Compound, Symmetry, Theory, Average volume per atom [Å³/atom]
LaYAl2O6, I-42m, DFT-PBEsol, 10.4